Calculated properties

Task: estimate the DFT (PBEsol) result for a (100)-oriented film of CaCo$_{4}$As$_{2}$ (about 14 Å thick (on the ordered crystal's own axes), with Bi for the outermost As).
Answer: spin polarization around the Fermi energy -18.17 % and highest spin magnetic moment among all atomic sites 1.135 μB

Q: What does MS0 give for a neutral iron-on-calcium antisite defect (Fe$_\text{Ca}$) in Ca$_{6}$FeN$_{5}$ [P6$_{3}$/mcm, No. 193] (24-atom cell)?
A: The spin polarization around the Fermi energy is 88.98 %, the M$_{tot}$ per cell is 10 μB and the highest spin magnetic moment among all atomic sites is 3.257 μB.

Task: estimate the hybrid DFT (HSE06) result for VRu4Ge3 [I4/mmm] (remark: doubtful).
Answer: spin polarization around the Fermi energy -8.36 %

Q: What does DFT (r2SCAN) give for a MnPt$_{3}$(0001) slab [P6$_{3}$/mmc, No. 194] (6.7 Å film) (remark: doubtful)?
A: The spin polarization around the Fermi energy is -16.84 %.

Task: estimate the DFT (PBEsol) result for a DyCd$_{2}$(11-20) slab [P6/mmm, No. 191] (9.9 Å film).
Answer: spin polarization around the Fermi energy -69.76 % and highest spin magnetic moment among all atomic sites 4.650 μB

Q: What does DFT (r2SCAN) give for palladium-site copper (Cu$_\text{Pd}$) in HfCoPdIn [F-43m, No. 216] (1 in 8) (remark: doubtful: the average over energy may be far from the value at the Fermi level itself, and can even change the other way)?
A: The spin polarization around the Fermi energy is 11.33 %.

Task: estimate the hybrid DFT (HSE06) result for FeCo$_{2}$ [P2$_{1}$/m, No. 11].
Answer: spin polarization around the Fermi energy -56.40 % and highest spin magnetic moment among all atomic sites 2.986 μB

Task: estimate the DFT (PBEsol) result for a Pt$_{3}$PdNi$_{4}$(110) slab [P4mm, No. 99] (5.7 Å film).
Answer: spin polarization around the Fermi energy -49.87 % and highest spin magnetic moment among all atomic sites 0.875 μB